First-principles data

Compound, Symmetry, System, Functional, Average nearest-neighbor distance [Å], d_min(Hf–first shell) [Å], Maximum first-shell bond length around hafnium [Å]
BaSrHf2O6, P4/mmm, +3% shear strain between [110] and [001], r²SCAN, 2.225, 2.040, 2.095